Simulation summary

1. free-standing h-BN monolayer with an C adatom: rev-vdW-DF2 equilibrium charge state at midgap 0.00 e